r²SCAN on HSE06 geometries run on β-gallium oxide, pair made of an aluminum dopant on a gallium site and a titanium dopant on a gallium site (AlGa–TiGa), charge 0, spin 1/2, on the Ga site with 6 O at a mean 2.00 Å and the Ga site with 6 O at a mean 2.00 Å, about C1 symmetry, nucleus: Ga with 6 O at 1.93 to 2.08 Å, 3.08 Å from the atom with the most spin (remark: rough, as it's sensitive to the k-mesh; the isotropic part lacks core polarization; in a test radical the isotropic part was over 25% off the all-electron value) finished: isotropic ⁶⁹Ga hyperfine coupling a = 213 MHz, axial ⁶⁹Ga hyperfine coupling b (A∥ = a + 2b) = 1.26 MHz
PBEsol on HSE06 geometries run on hexagonal gallium nitride, ruthenium dopant on a gallium site (RuGa), charge 0, spin 1/2, about Cs symmetry, nucleus: Ga with 4 N at 1.95 to 1.96 Å, 3.24 Å from the atom with the most spin, mean of 2 alike (remark: the isotropic part lacks core polarization) finished: isotropic ⁶⁹Ga hyperfine coupling a = 59.7 MHz, axial ⁶⁹Ga hyperfine coupling b (A∥ = a + 2b) = 2.11 MHz
DD-PBE0 on HSE06 geometries run on zinc-blende GaAs in F-43m, O on As's site next to S on As's site, charge +1, spin 1/2, about Cs symmetry, nucleus: Ga with 4 As at 2.45 Å, 4.08 Å from the atom with the most spin, mean of 2 alike (remark: this charge is never the stable one; the isotropic part lacks core polarization) finished: isotropic ⁶⁹Ga hyperfine coupling a = 81.0 MHz, axial ⁶⁹Ga hyperfine coupling b (A∥ = a + 2b) = 6.10 MHz
r²SCAN on HSE06 geometries run on 3C-gallium phosphide, palladium dopant on a gallium site (PdGa), charge 0, spin 3/2, about Td symmetry, nucleus: Ga with 4 P at 2.36 Å, 7.7 Å from the atom with the most spin, mean of 12 alike (remark: the ground state is unsure; the isotropic part lacks core polarization; in a test radical the isotropic part was over 25% off the all-electron value) finished: isotropic ⁶⁹Ga hyperfine coupling a = 3.96 MHz, axial ⁶⁹Ga hyperfine coupling b (A∥ = a + 2b) = 0.55 MHz